Simulation summary

Mo(111) surface reaction C₆H₆* + O* → c-CCHCHCHCHCH* + OH*
functional: harmonic transition-state theory on r²SCAN+rVV10//rev-vdW-DF2
remark: the same calculation in rev-vdW-DF2 missed its lab check on barriers
log10(kf/s⁻¹) at 200 °C, per site at unit coverages: 0.2
log10(kf/s⁻¹) at 300 °C, per site at unit coverages: 2.4
log10(kf/s⁻¹) at 400 °C, per site at unit coverages: 3.9
log10 of the site-normalized backward rate constant in s⁻¹ at unit coverages, 300 °C: 7.3

the reaction Ru(CH3)Cp(CO)2* → Ru(CH2)Cp(CO)2* + H* on Ru(0001)
functional: harmonic transition-state theory on RPBE//rev-vdW-DF2
remark: it probably has a faster way to split
decadic logarithm of the forward rate coefficient in s⁻¹ at 200 °C: 9.6
decadic logarithm of the forward rate coefficient in s⁻¹ at 300 °C: 10.1
decadic logarithm of the forward rate coefficient in s⁻¹ at 400 °C: 10.5
log10 of the site-normalized backward rate constant in s⁻¹ at unit coverages, 300 °C: 4.3
base-10 logarithm of the reactive sticking coefficient at 300 °C: -5.5

reaction Zr(N(CH3)2)2(Cp)* → Zr(N(CH3)2)2* + (Cp)* on Si-terminated ZrSi2(021) (axes c < a < b)
functional: harmonic transition-state theory on optB88-vdW//rev-vdW-DF2
remark: the same calculation in rev-vdW-DF2 missed its lab check on barriers; the saddle has no imaginary mode on a rigid slab; the barrier may be far too high, as the path may not begin at the reactant's lowest pose; DFT didn't follow the whole path
decadic logarithm of the forward rate coefficient in s⁻¹ at 200 °C: -5.3
decadic logarithm of the forward rate coefficient in s⁻¹ at 300 °C: -1.9
decadic logarithm of the forward rate coefficient in s⁻¹ at 400 °C: 0.5
log10 of the site-normalized backward rate constant in s⁻¹ at unit coverages, 300 °C: 1.7

the reaction CH3C(O)CC(CH)O* → CH2C(O)CC(CH)O* + H* on Ir(211)
functional: harmonic transition-state theory on r²SCAN+rVV10//rev-vdW-DF2
remark: the same calculation in rev-vdW-DF2 missed its lab check on barriers
decadic logarithm of the forward rate coefficient in s⁻¹ at 200 °C: 6.6
decadic logarithm of the forward rate coefficient in s⁻¹ at 300 °C: 7.6
decadic logarithm of the forward rate coefficient in s⁻¹ at 400 °C: 8.3
log10 of the site-normalized backward rate constant in s⁻¹ at unit coverages, 300 °C: 3.0

*MoO(NH₂)Cl₄ → *MoO(HCl)(NH)Cl₃ on β-Mo₂N(001) (Mo/N termination)
functional: harmonic transition-state theory on optB88-vdW//rev-vdW-DF2
remark: the same calculation in rev-vdW-DF2 missed its lab check on barriers
decadic logarithm of the forward rate coefficient in s⁻¹ at 200 °C: -4.0
decadic logarithm of the forward rate coefficient in s⁻¹ at 300 °C: -0.9
decadic logarithm of the forward rate coefficient in s⁻¹ at 400 °C: 1.3
common logarithm of the rate constant of the back reaction in s⁻¹ at 300 °C: 5.6

reaction Ti(N(CH3)2)2Cl2* → Ti(N(CH3)2)Cl2* + N(CH3)2* on Si-terminated C54-TiSi2(111) precovered with 17.6 Si per nm², supercell area of 1.36 nm²
functional: harmonic transition-state theory on r²SCAN+rVV10//rev-vdW-DF2
remark: the same calculation in rev-vdW-DF2 missed its lab check on clean surfaces' barriers; the surface itself rearranges; the layer rearranges into a lower form than its reference; the layer has a lower arrangement that the search missed; the saddle has no imaginary mode on a rigid slab; counts from the reactant's rearranged layer; the search may have missed a lower arrangement of the layer; DFT didn't follow the whole path
decadic logarithm of the forward rate coefficient in s⁻¹ at 200 °C: 9.5
decadic logarithm of the forward rate coefficient in s⁻¹ at 300 °C: 9.9
decadic logarithm of the forward rate coefficient in s⁻¹ at 400 °C: 10.2
log10 of the site-normalized backward rate constant in s⁻¹ at unit coverages, 300 °C: -2.6

reaction Rh(acac)(cod)* → Rh(acac)* + cod* on Rh(211), acac: acetylacetonate, cod: 1,5-cyclooctadiene
functional: harmonic transition-state theory on optB88-vdW//rev-vdW-DF2
remark: the same calculation in rev-vdW-DF2 missed its lab check on barriers; only an estimate, as no saddle converged
decadic logarithm of the forward rate coefficient in s⁻¹ at 200 °C: 1.9
decadic logarithm of the forward rate coefficient in s⁻¹ at 300 °C: 4.2
decadic logarithm of the forward rate coefficient in s⁻¹ at 400 °C: 5.8
log10 of the site-normalized backward rate constant in s⁻¹ at unit coverages, 300 °C: -6.3
base-10 logarithm of the reactive sticking coefficient at 300 °C: 0.0

CH₂C(CH₂)NC(CH₂)N* decomposition to CH₂C(CH₂)N* + CH₂CN* on an Ni-terminated δ-Ni₂Si(100) slab with axes labelled so that b < a < c
functional: harmonic transition-state theory on r²SCAN+rVV10//rev-vdW-DF2
remark: the same calculation in rev-vdW-DF2 missed its lab check on barriers
decadic logarithm of the forward rate coefficient in s⁻¹ at 200 °C: 3.4
decadic logarithm of the forward rate coefficient in s⁻¹ at 300 °C: 5.3
decadic logarithm of the forward rate coefficient in s⁻¹ at 400 °C: 6.6
log10 of the site-normalized backward rate constant in s⁻¹ at unit coverages, 300 °C: -1.8

the reaction AlCl2I* → AlClI* + Cl* on Al-terminated γ-TiAl(110)
functional: harmonic transition-state theory on rev-vdW-DF2
remark: this method missed its lab check on barriers
decadic logarithm of the forward rate coefficient in s⁻¹ at 200 °C: 10.9
decadic logarithm of the forward rate coefficient in s⁻¹ at 300 °C: 11.2
decadic logarithm of the forward rate coefficient in s⁻¹ at 400 °C: 11.5
log10 of the site-normalized backward rate constant in s⁻¹ at unit coverages, 300 °C: 11.7
base-10 logarithm of the reactive sticking coefficient at 300 °C: 0.0

the reaction Al(CH3)3* → Al(CH3)2* + CH3* on Al/Sc-terminated Al3Sc(111)
functional: harmonic transition-state theory on optB88-vdW//rev-vdW-DF2
remark: the same calculation in rev-vdW-DF2 missed its lab check on barriers
decadic logarithm of the forward rate coefficient in s⁻¹ at 200 °C: 9.4
decadic logarithm of the forward rate coefficient in s⁻¹ at 300 °C: 9.8
decadic logarithm of the forward rate coefficient in s⁻¹ at 400 °C: 10.1
log10 of the site-normalized backward rate constant in s⁻¹ at unit coverages, 300 °C: 7.6
base-10 logarithm of the reactive sticking coefficient at 300 °C: 0.0

SiIOC(CH₃)(CHC(CH₃)(O))_ad → acac_ad + SiI_ad on RhSi(011) (MnP prototype, Si termination, b < a < c), acac: acetylacetonate
functional: harmonic transition-state theory on rev-vdW-DF2
remark: this method missed its lab check on barriers
decadic logarithm of the forward rate coefficient in s⁻¹ at 200 °C: -0.3
decadic logarithm of the forward rate coefficient in s⁻¹ at 300 °C: 2.3
decadic logarithm of the forward rate coefficient in s⁻¹ at 400 °C: 4.2
log10 of the site-normalized backward rate constant in s⁻¹ at unit coverages, 300 °C: 10.9

reaction TaNCl* + H* → TaN* + HCl* on N-terminated ε-TaN(10-11)
functional: harmonic transition-state theory on rev-vdW-DF2
remark: this method missed its lab check on barriers; only an estimate, as no saddle converged; a reactant or product has no intact minimum
log10(kf/s⁻¹) at 200 °C, per site at unit coverages: -24.6
log10(kf/s⁻¹) at 300 °C, per site at unit coverages: -18.0
log10(kf/s⁻¹) at 400 °C, per site at unit coverages: -13.4

the reaction Hf(NH)I4* → Hf(NH)I3* + I* on Hf/N-terminated HfN(100)
functional: harmonic transition-state theory on r²SCAN+rVV10//rev-vdW-DF2
remark: the same calculation in rev-vdW-DF2 missed its lab check on barriers; the program warned about an electronic state
decadic logarithm of the forward rate coefficient in s⁻¹ at 200 °C: 9.0
decadic logarithm of the forward rate coefficient in s⁻¹ at 300 °C: 9.6
decadic logarithm of the forward rate coefficient in s⁻¹ at 400 °C: 10.0
log10 of the site-normalized backward rate constant in s⁻¹ at unit coverages, 300 °C: 0.2

RhF₅ + AlH₃F → RhHF₅ + AlH₂F reaction with all species adsorbed on Al/Rh-terminated RhAl(110)
functional: harmonic transition-state theory on RPBE//rev-vdW-DF2
remark: only an estimate, as no saddle converged; further bonds break past the saddle
log10(kf/s⁻¹) at 200 °C, per site at unit coverages: -6.3
log10(kf/s⁻¹) at 300 °C, per site at unit coverages: -3.0
log10(kf/s⁻¹) at 400 °C, per site at unit coverages: -0.8

formation of cyclo[CH₂CH₂CH₂CHCHCH]* and H* from cyclo[CH₂CH₂CH₂CH₂CHCH]* on the Si termination of tetragonal MoSi₂(112)
functional: harmonic transition-state theory on optB88-vdW//rev-vdW-DF2
remark: the same calculation in rev-vdW-DF2 missed its lab check on barriers
decadic logarithm of the forward rate coefficient in s⁻¹ at 200 °C: 6.6
decadic logarithm of the forward rate coefficient in s⁻¹ at 300 °C: 7.9
decadic logarithm of the forward rate coefficient in s⁻¹ at 400 °C: 8.8
log10 of the site-normalized backward rate constant in s⁻¹ at unit coverages, 300 °C: 5.7
base-10 logarithm of the reactive sticking coefficient at 300 °C: -0.1